At the r2SCAN level, Mg₇In₄ intermetallic in P6̄m2 shows an elastic constant (C11) of 85.0 GPa, an elastic constant (C12) of 28.0 GPa, an elastic constant (C13) of 28.9 GPa, an elastic constant (C33) of 66.8 GPa and an elastic constant (C44) of 19.6 GPa.